Simulation summary

## BaCuGa (space group P213)
r²SCAN results
optical dielectric constant (real part, 633 nm): -3.1
Im(ε) at 633 nm: 19

## Fe₂AlSi (space group Pm-3m)
r²SCAN results
optical dielectric constant (real part, 633 nm): 8.5
Im(ε) at 633 nm: 17

## ScRu2Al2 (space group P4/mbm)
r²SCAN results
optical dielectric constant (real part, 633 nm): 0.19
Im(ε) at 633 nm: 17

## SmPtGa (space group Pnma)
r²SCAN results
optical dielectric constant (real part, 633 nm): -3.8
Im(ε) at 633 nm: 13

## Mg₃Ni₈Sn (space group R3m)
r²SCAN results
optical dielectric constant (real part, 633 nm): -11
Im(ε) at 633 nm: 16

## Sc₂AuZn (space group Pmmn)
r²SCAN results
optical dielectric constant (real part, 633 nm): 0.82
Im(ε) at 633 nm: 13

## CuIn₅ (space group P4/mmm)
r²SCAN results
optical dielectric constant (real part, 633 nm): -39
Im(ε) at 633 nm: 19

## Sc₂CoCuGa₄ (space group Amm2)
r²SCAN results
optical dielectric constant (real part, 633 nm): 1.8
Im(ε) at 633 nm: 22